First-principles data

* tetragonal YOCl [P4/nmm]: PBE0@PBE computed band gap 7.46 eV
* Al2PAs [R3m], (11-20) surface, 9.9 Å thick film: DFT (r2SCAN) (remark: doubtful: it includes the strain energy of another functional's geometry) surface energy 0.93 J/m2